Computed values

Task: estimate the HSE06-D3(BJ)//r2SCAN+rVV10 with a ωB97M-V cluster correction result for the etch step (*O)2SiF2 + CF2(g) → (*O)SiF2-CF2-*O (CF2 inserting into the Si-O back bond; once the site has reacted with 1 HF) on α-cristobalite SiO2(101) surface with a coverage of 4.9 F/nm² (1.63 nm² cell) (remark: not checked against measurements).
Answer: adsorption energy before reaction (negative if bound) -0.19 eV and reaction energy (from the separated reactants to the product) -0.52 eV

Task: estimate the r2SCAN+rVV10 result for the reaction SiH4(g) → SiH3* + H* (dissociative adsorption) at the two atoms of one dimer (bare Si and bare Si) on clean Si(001)-2×1, strained by +3.0% in its plane (2.51 nm² cell) (remark: not checked against measurements).
Answer: adsorption energy before reaction (negative if bound) -0.40 eV and reaction energy (from the separated reactants to the product) -2.34 eV